First-principles data

aqueous-phase scission of the silicon–oxygen bond in Si(OSiH₃)₃-OH (a molecular model for SiO₂) by the H₂PO₄⁻ ion, 3 additional explicit water molecules, 1 M etchant, associative mechanism / r²SCAN-D4/SMD//B3LYP-D4 (remark: this method missed its lab check; the change with temperature is unreliable) / log10 of the pseudo-first-order Eyring rate constant per bond in s⁻¹ at 80 °C and 1 mol/L etchant: 4.2 / log10 of the pseudo-first-order Eyring rate constant per bond in s⁻¹ at 160 °C and 1 mol/L etchant: 3.9
aqueous-phase peracetic acid oxidation of the Si-Ge bond in a SiH₂(GeH₃)-GeH₃ cluster representing SiGe, +3 explicit H2O, 1 M etchant, 1-step oxidation / r²SCAN-D4/SMD//B3LYP-D4 (remark: this method missed its lab check; the change with temperature is unreliable; ωB97M-V's barriers for Ge and SiGe are far above those from measured etch rates) / log10 of the pseudo-first-order Eyring rate constant per bond in s⁻¹ at 80 °C and 1 mol/L etchant: 0.0